Simulation summary

- intermediate in the aqueous oxidation of the Si-C bond of Si(OSiH3)3-CH3 (a cluster model of a low-k organosilicate) by H2O2 with F⁻, 3 further explicit waters, etchant at 1 mol/L, its parts already together, multistep oxidation; at this point: adduct: B3LYP-D4/C-PCM distance between the central Si and the leaving C 1.868 Å
- reaction Ti(CH3C(CH2)CH3)(N(CH3)2)2Cl* → Ti(N(CH3)2)2Cl* + CH3C(CH2)CH3* on Al-terminated γ-TiAl(110): harmonic transition-state theory on rev-vdW-DF2 (remark: this method missed its lab check on barriers; the program warned about an electronic state) base-10 logarithm of the forward reaction rate constant in s⁻¹ at 200 °C 8.1, base-10 logarithm of the forward reaction rate constant in s⁻¹ at 300 °C 9.2, base-10 logarithm of the forward reaction rate constant in s⁻¹ at 400 °C 9.9, log10 of the backward rate constant in site⁻¹ s⁻¹ at 300 °C and unit coverages 1.3
- monoclinic gallia, gallium monovacancy (V_Ga), tetrahedral Ga position, defect charge -3, defect conc. 1E20/cm³, carrier–phonon scattering omitted: HSE06 (partly with r²SCAN force constants) + T-matrix and Boltzmann transport (remark: the same calculation in r2SCAN missed its lab check on dopants that give free carriers; the defect's scattering is probably a little low; the change in the bonds probably reaches beyond the atoms calculated; a lower structure may have been missed; this charge state may not be the stable one) average rate of phonon scattering by defects at 1.5 THz 8.0 ns⁻¹, average rate of phonon scattering by defects at 2 THz 28 ns⁻¹, average rate of phonon scattering by defects at 3 THz 140 ns⁻¹, average rate of phonon scattering by defects at 4 THz 160 ns⁻¹, average rate of phonon scattering by defects at 6 THz 130 ns⁻¹
- cyclo[CH2CHCHCHCHCH] adsorbed on Ru(0001) precovered with 9.8 O per nm², slab cell with a surface area of 1.02 nm²: rev-vdW-DF2 (remark: an adsorbed state may be short-lived) smallest bond length between C of the adsorbate and Ru of the surface 2.21 Å, longest C–C bond in the adsorbed species 1.51 Å
- bixbyite In2O3 in Ia-3, Si on In's site, on the 8a site with 6 O neighbours at a mean 2.18 Å, in the growth that favours it most, with chemical potentials relative to the elements of -3.03 eV for Si and -0.02 eV for In: r²SCAN with HSE06 band edges + a hydrogenic model with r²SCAN's band mass (remark: not checked against measurements) energy of formation for net charge 0 with the electron chemical potential at the VBM 1.34 eV
- amorphous Si2N2O with 1.7 NH2, 3.4 OH and 3.4 NH per nm², reaction N-H* + RuO4 → N-RuO3(OH)*, 1.18 nm² cell: r²SCAN+rVV10 (remark: one patch of a glass that a learned potential made; the slab has a lower form) H–O separation at the saddle point for the bond that forms 1.13 Å, Ru–N separation at the saddle point for the bond that forms 2.25 Å, dTS(N–H) of the bond cleaved in the reaction 1.38 Å, lower bound on ν_imag of the transition state 974 cm⁻¹
- HfZrO4 in Pc, F on O's site next to interstitial H, polar orthorhombic phase, Hf and Zr in alternate (001) planes, charge -1, spin 1/2, on the O site with 1 Hf and 2 Zr at a mean 2.11 Å, about C1 symmetry, nucleus: O with 2 Hf at 2.11 to 2.22 Å and 2 Zr at 2.15 to 2.27 Å, 2.15 Å from the atom with the most spin: r²SCAN on HSE06 geometries (remark: this charge is never the stable one) CQ(¹⁷O) -1.40 MHz, net spin within the atom's Voronoi cell 0.041 electrons
- aqueous cleavage of the Si-Si bond of Si(OSiH3)(SiH3)(OH)-SiH3 (a cluster model of silicon with oxygen) by water, 3 additional explicit water molecules, pure water, associative mechanism: LC-ωPBE-D3(BJ)/SMD//B3LYP-D4 (remark: this method missed its lab check; the change with temperature is unreliable) log10 of the Eyring rate constant per bond (s⁻¹) in pure water at 80 °C -3.0, log10 of the Eyring rate constant per bond (s⁻¹) in pure water at 160 °C -1.7
- H-terminated Ge(100)-(2×1) (one H per dimer atom), band of the Ge-H stretch of GeH bonded to three Ge (8 modes per cell), 1.3 nm² per periodic cell: r²SCAN+rVV10 mean bond length ⟨r⟩ of the stretching bonds 1.541 Å, Cartesian force constant of the bonded pair projected onto the bond axis 15.1 eV/Å²
- a-HfO2 with a surface OH coverage of 6.7 per nm², reaction O-H* + Ru(C6H6)(chd) → O-Ru(chd)(C6H6·H)* (Ru(C6H6)(chd) = (benzene)(1,3-cyclohexadiene)ruthenium), 10 Pa gas pressure, 1.19 nm² cell: transition-state theory on HSE06-D3(BJ)//r²SCAN+rVV10 (remark: r2SCAN+rVV10 missed its lab check on sticking probabilities; a lower path may exist; one patch of a glass that a learned potential made; with estimated vibrations) log10 of the rate constant from the adsorbed state in s⁻¹ at 250 °C -10.2
- Σ11 (110)/(-7 -7 12)[1-10] asymmetric tilt grain boundary in bcc Mo: r²SCAN (remark: this method missed its lab check) grain boundary formation energy 2.132 J m-2, excess volume per unit area 0.25 Å
- LaZn5 in P6/mmm, r2SCAN lattice parameters and atomic positions: GGA-PBEsol Sharvin conductance per unit area through the (0001) plane 0.498 ×10¹⁵ S/m², Sharvin conductance per unit area through the (10-10) plane 0.384 ×10¹⁵ S/m², Sharvin conductance per unit area through the (11-20) plane 0.393 ×10¹⁵ S/m², Sharvin conductance per unit area through the (10-11) plane 0.485 ×10¹⁵ S/m²
- zirconium mononitride in Fm-3m, random distribution of Cl on the N sublattice, defect-to-lattice-site ratio 12.0:100, corresponding to 24% of the nitrogen positions: GGA-PBEsol d_min(Cl–Cl) 2.86 Å, shortest Cl–N distance 3.02 Å, shortest Cl–Zr distance 2.38 Å, d_min(N–N) 3.04 Å, shortest N–Zr distance 2.07 Å, d_min(Zr–Zr) 2.75 Å
- amorphous In-Ga-Zn oxide (In:Ga:Zn = 2:1:2), Zn atom (neighbours O at 1.94, 1.95 and 2.08 Å; H at 1.70 Å; nearest metal Zn at 2.75 Å; 1.7 Å from the defect) at interstitial H (charge -1; as H on metal; nearest metals Zn at 1.7 Å, In at 1.8 Å, In at 2.4 Å, In at 3.1 Å and Zn at 3.6 Å): HSE06 on r²SCAN geometries (remark: such values missed their lab check; a learned potential made the glass; usually not the lowest form at this charge) nuclear quadrupole coupling constant C_Q of ⁶⁷Zn -22.7 MHz, EFG asymmetry parameter η 0.62
- a-WO3 surface (4.1 OH nm⁻²) representing the native oxide of tungsten, reaction Hf(NMe2)4 → HfC8H24N4(H2)* (in which the surface's O-H bond parts, with what it took from the surface in brackets; Hf(NMe2)4 = tetrakis(dimethylamido)hafnium) at a full inhibitor layer of (dimethylamino)trimethylsilane (bound by SiMe3(NMe2) + H* → SiC3H9* + C2H7N; 2.7 per nm²), 10 Pa gas pressure, 1.46 nm² cell: transition-state theory on rev-vdW-DF2//r²SCAN+rVV10 (remark: not checked against measurements; a higher saddle may lie on the way; from a constrained structure, not a true saddle; one patch of a glass that a learned potential made; the product can fall back, so it assumes a further step that takes 1 s; with estimated vibrations) lg(r_net / s⁻¹) per site, competing pathways excluded, T = 150 °C -42.4, lg(r_net / s⁻¹) per site, competing pathways excluded, T = 250 °C -37.9, lg(r_net / s⁻¹) per site, competing pathways excluded, T = 350 °C -34.8
- free-standing (011) slab of monoclinic (P21/c) ZrO2 with 8 cation layers, clean film held at -3% biaxial lattice strain: LDA on r²SCAN+rVV10 geometries (remark: not checked against measurements) surface energy per unit area (mean of both faces, relative to the equally strained crystal) 1.73 J m-2, ΔE vs. unstrained bulk m-phase (P21/c) 507.5 meV per cation, total energy of the uncleaved crystal at matching strain relative to that of undeformed monoclinic bulk (space group P21/c) 24.6 meV per cation, abs(E_vac(top face) − E_vac(bottom face)) 0.00 eV